First-principles data

## non-crystalline InGaZnO4, O atom (neighbours Ga at 1.83 Å (which has 4 O), Zn at 1.95 Å (4 O), In at 2.06 Å (5 O); 2.53 Å from the defect) at an O vacancy (charge 0; the missing O was bonded to 1 In and 2 Zn; nearest metals Zn at 1.9 Å, In at 1.9 Å, Zn at 2.3 Å, Ga at 2.8 Å and Ga at 3.0 Å)
LAK ΔSCF on r2SCAN geometries results
remark: not checked against measurements; a learned potential made the glass
O 1s XPS binding energy shift vs. the mean over O atoms in the defect-free film: 0.16 eV